Simulation summary

Experiment gives RuO2 (P42/mnm) a highest zone-centre phonon of 716 cm⁻¹ (rutile, single crystal, B2g, highest of Raman-active modes only, Raman scattering).
Q: What does r2SCAN meta-GGA give for RuO2 (space group #136) (remark: without LO-TO splitting)?
A: The highest Γ-point phonon frequency is 707 cm-1.

Q: What does r2SCAN meta-GGA give for YAgO3 (space group Pbcm) (remark: without LO-TO splitting)?
A: The highest Γ-point phonon frequency is 682 cm-1.

Q: What does r2SCAN meta-GGA give for La2CrO2Se2 (space group #2) (remark: without LO-TO splitting)?
A: The highest Γ-point phonon frequency is 501 cm-1.

Task: estimate the r2SCAN meta-GGA result for orthorhombic Gd2TiO5 (remark: without LO-TO splitting).
Answer: highest Γ-point phonon frequency 852 cm-1

Task: estimate the r2SCAN+U result for CuCoP2O7 (space group #1) (remark: without LO-TO splitting).
Answer: highest Γ-point phonon frequency 1140 cm-1

Task: estimate the r2SCAN meta-GGA result for Sr2Cu2S3 (space group C2/m) (remark: without LO-TO splitting).
Answer: highest Γ-point phonon frequency 309 cm-1

Task: estimate the r2SCAN+U result for Ni(SeO3)2 (space group P21/c) (remark: without LO-TO splitting).
Answer: highest Γ-point phonon frequency 810 cm-1

Q: What does r2SCAN meta-GGA give for LaAu3Sc4O12 (space group #204) (remark: without LO-TO splitting)?
A: The highest Γ-point phonon frequency is 601 cm-1.